Simulation summary

am-InGaZnO4 by DD-PBE0 on r2SCAN+rVV10 cells (remark: a learned potential made the glass) => computed E_LUMO − E_HOMO, including tail states 3.38 eV